First-principles data

La2Ni4AlSi3 (P-4m2), (001) facet, nonmagnetic calculation by r2SCAN meta-GGA => surface energy 1.6 J/m²
Zr2TaC3 (C2/m) by r2SCAN meta-GGA => phonon-limited resistivity at 300 K along the best direction in r2SCAN 16.86 μΩ cm
CsCl-type barium sulphide, (211) facet by r2SCAN meta-GGA => ionization energy 4.1 eV; vs experiment: BaS (cubic, Fm-3m): ionisation energy 4.9 eV (298 K, photoelectric threshold)
ilmenite-type zinc metatitanate, (0001) facet by r2SCAN+U => surface energy 0.7 J/m²